Simulation summary

Calculations on Ba2InAsO6 [Fm-3m] with DFT-r2SCAN yield a ΔE_f of -2.27 eV per atom.

With DFT-HSE06, we obtain for monoclinic TiCu3NaSe4 [Cm] a ΔE_f of -0.83 eV per atom.